## Ga2MgSc2 in P4/mbm
r²SCAN results
high-frequency edge of the phonon DOS: 278 cm⁻¹
⟨ω_ph⟩: 173 cm⁻¹
Debye temperature from the mean lattice vibrational frequency: 332 K
width of the widest forbidden frequency range between phonon bands: 0 cm⁻¹
zero-point vibrational energy (ZPVE): 32.2 meV atom⁻¹
c_V(298 K): 0.462 kJ/(kg K)

## Mg2BiO4 in Fd-3m
r²SCAN results
remark: may be too low, without LO-TO splitting
high-frequency edge of the phonon DOS: 625 cm⁻¹

## C6H6ClO2PSn in P-1
r2SCAN+rVV10 results
high-frequency edge of the phonon DOS: 3176 cm⁻¹

## K2Zn2Be2Si3O11 in Imma
r²SCAN results
high-frequency edge of the phonon DOS: 1158 cm⁻¹
highest zone-center longitudinal optical phonon frequency: 1145 cm⁻¹
⟨ω_ph⟩: 463 cm⁻¹
Debye temperature from the mean lattice vibrational frequency: 889 K
width of the widest forbidden frequency range between phonon bands: 25 cm⁻¹
zero-point vibrational energy (ZPVE): 86.2 meV atom⁻¹

## Rb2KNi2F7 in I4/mmm
r2SCAN+U results
high-frequency edge of the phonon DOS: 517 cm⁻¹
highest zone-center longitudinal optical phonon frequency: 506 cm⁻¹
⟨ω_ph⟩: 218 cm⁻¹
Debye temperature from the mean lattice vibrational frequency: 418 K
width of the widest forbidden frequency range between phonon bands: 0 cm⁻¹
zero-point vibrational energy (ZPVE): 40.5 meV atom⁻¹

## PdMnSr4O8 in Cmmm
r2SCAN+U results
remark: has imaginary modes; may be too low, without LO-TO splitting
high-frequency edge of the phonon DOS: 771 cm⁻¹

## TiCuBaS3 in Cmcm
r²SCAN results
high-frequency edge of the phonon DOS: 328 cm⁻¹
highest zone-center longitudinal optical phonon frequency: 324 cm⁻¹
⟨ω_ph⟩: 187 cm⁻¹
Debye temperature from the mean lattice vibrational frequency: 358 K
width of the widest forbidden frequency range between phonon bands: 0 cm⁻¹
zero-point vibrational energy (ZPVE): 34.7 meV atom⁻¹

## A15 Nb3Si
r²SCAN results
high-frequency edge of the phonon DOS: 285 cm⁻¹
⟨ω_ph⟩: 175 cm⁻¹
Debye temperature from the mean lattice vibrational frequency: 335 K
width of the widest forbidden frequency range between phonon bands: 37 cm⁻¹
zero-point vibrational energy (ZPVE): 32.5 meV atom⁻¹
c_V(298 K): 0.305 kJ/(kg K)
experiment: Debye temperature 310 K (A15)

## delafossite ScAgO2
r²SCAN results
high-frequency edge of the phonon DOS: 689 cm⁻¹
highest zone-center longitudinal optical phonon frequency: 689 cm⁻¹
⟨ω_ph⟩: 313 cm⁻¹
Debye temperature from the mean lattice vibrational frequency: 601 K
width of the widest forbidden frequency range between phonon bands: 0 cm⁻¹
zero-point vibrational energy (ZPVE): 58.2 meV atom⁻¹

## LiNb3O8 in Cm
r²SCAN results
high-frequency edge of the phonon DOS: 1011 cm⁻¹
highest zone-center longitudinal optical phonon frequency: 1011 cm⁻¹
⟨ω_ph⟩: 372 cm⁻¹
Debye temperature from the mean lattice vibrational frequency: 714 K
width of the widest forbidden frequency range between phonon bands: 35 cm⁻¹
zero-point vibrational energy (ZPVE): 69.2 meV atom⁻¹

## Pt4SeS3 in P-4m2
r²SCAN results
high-frequency edge of the phonon DOS: 460 cm⁻¹
⟨ω_ph⟩: 228 cm⁻¹
Debye temperature from the mean lattice vibrational frequency: 438 K
width of the widest forbidden frequency range between phonon bands: 51 cm⁻¹
zero-point vibrational energy (ZPVE): 42.4 meV atom⁻¹
c_V(298 K): 0.185 kJ/(kg K)

## Pd2BaS4 in P2_1/m
r²SCAN results
high-frequency edge of the phonon DOS: 476 cm⁻¹
highest zone-center longitudinal optical phonon frequency: 476 cm⁻¹
⟨ω_ph⟩: 206 cm⁻¹
Debye temperature from the mean lattice vibrational frequency: 395 K
width of the widest forbidden frequency range between phonon bands: 104 cm⁻¹
zero-point vibrational energy (ZPVE): 38.3 meV atom⁻¹

## TaZr5Si4 in P4/m
r²SCAN results
high-frequency edge of the phonon DOS: 419 cm⁻¹
⟨ω_ph⟩: 231 cm⁻¹
Debye temperature from the mean lattice vibrational frequency: 443 K
width of the widest forbidden frequency range between phonon bands: 69 cm⁻¹
zero-point vibrational energy (ZPVE): 43.0 meV atom⁻¹
c_V(298 K): 0.297 kJ/(kg K)

## rock-salt NbC in Fm-3m
r²SCAN results
high-frequency edge of the phonon DOS: 649 cm⁻¹
⟨ω_ph⟩: 376 cm⁻¹
Debye temperature from the mean lattice vibrational frequency: 720 K
width of the widest forbidden frequency range between phonon bands: 276 cm⁻¹
zero-point vibrational energy (ZPVE): 69.8 meV atom⁻¹
c_V(298 K): 0.354 kJ/(kg K)
experiment: Debye temperature 742 K (from elastic constants, per gram-atom basis, average or preferred value)

## Fe5B2 in Cmmm
r²SCAN results
high-frequency edge of the phonon DOS: 856 cm⁻¹
⟨ω_ph⟩: 343 cm⁻¹
Debye temperature from the mean lattice vibrational frequency: 658 K
width of the widest forbidden frequency range between phonon bands: 139 cm⁻¹
zero-point vibrational energy (ZPVE): 63.8 meV atom⁻¹
c_V(298 K): 0.456 kJ/(kg K)

## FeNbTe3 in P21/m
r2SCAN+rVV10 results
remark: may be too low, without LO-TO splitting
high-frequency edge of the phonon DOS: 272 cm⁻¹

## CdAg2SiTe2Se2 in C2
r2SCAN+rVV10 results
high-frequency edge of the phonon DOS: 413 cm⁻¹
highest zone-center longitudinal optical phonon frequency: 413 cm⁻¹
⟨ω_ph⟩: 136 cm⁻¹
Debye temperature from the mean lattice vibrational frequency: 261 K
width of the widest forbidden frequency range between phonon bands: 147 cm⁻¹
zero-point vibrational energy (ZPVE): 25.3 meV atom⁻¹

## BaAu2O4 in I41/a
r²SCAN results
high-frequency edge of the phonon DOS: 669 cm⁻¹
highest zone-center longitudinal optical phonon frequency: 669 cm⁻¹
⟨ω_ph⟩: 313 cm⁻¹
Debye temperature from the mean lattice vibrational frequency: 600 K
width of the widest forbidden frequency range between phonon bands: 95 cm⁻¹
zero-point vibrational energy (ZPVE): 58.2 meV atom⁻¹

## kappa-aluminum oxide
r²SCAN results
high-frequency edge of the phonon DOS: 952 cm⁻¹
highest zone-center longitudinal optical phonon frequency: 952 cm⁻¹
⟨ω_ph⟩: 495 cm⁻¹
Debye temperature from the mean lattice vibrational frequency: 950 K
width of the widest forbidden frequency range between phonon bands: 0 cm⁻¹
zero-point vibrational energy (ZPVE): 92.1 meV atom⁻¹
experiment: Al2O3 (corundum, R-3c): Debye temperature 1026 K (298 K, from elastic constants, from room-temperature elastic data)

## cubic copper(I) nitride
r²SCAN results
remark: may be too low, without LO-TO splitting
high-frequency edge of the phonon DOS: 668 cm⁻¹

## ScTi2N3 in Immm
r²SCAN results
high-frequency edge of the phonon DOS: 654 cm⁻¹
⟨ω_ph⟩: 394 cm⁻¹
Debye temperature from the mean lattice vibrational frequency: 757 K
width of the widest forbidden frequency range between phonon bands: 28 cm⁻¹
zero-point vibrational energy (ZPVE): 73.3 meV atom⁻¹
c_V(298 K): 0.602 kJ/(kg K)

## Bi2OSe2 in P4/nmm
r2SCAN+rVV10 results
high-frequency edge of the phonon DOS: 480 cm⁻¹
highest zone-center longitudinal optical phonon frequency: 480 cm⁻¹
⟨ω_ph⟩: 146 cm⁻¹
Debye temperature from the mean lattice vibrational frequency: 280 K
width of the widest forbidden frequency range between phonon bands: 12 cm⁻¹
zero-point vibrational energy (ZPVE): 27.1 meV atom⁻¹

## iron tellurate in P4_2/mnm
r2SCAN+U results
high-frequency edge of the phonon DOS: 765 cm⁻¹
⟨ω_ph⟩: 392 cm⁻¹
Debye temperature from the mean lattice vibrational frequency: 752 K
width of the widest forbidden frequency range between phonon bands: 0 cm⁻¹
zero-point vibrational energy (ZPVE): 72.9 meV atom⁻¹
c_V(298 K): 0.492 kJ/(kg K)

## SnGeO4 in Cmmm
r²SCAN results
high-frequency edge of the phonon DOS: 821 cm⁻¹
highest zone-center longitudinal optical phonon frequency: 821 cm⁻¹
⟨ω_ph⟩: 412 cm⁻¹
Debye temperature from the mean lattice vibrational frequency: 790 K
width of the widest forbidden frequency range between phonon bands: 0 cm⁻¹
zero-point vibrational energy (ZPVE): 76.5 meV atom⁻¹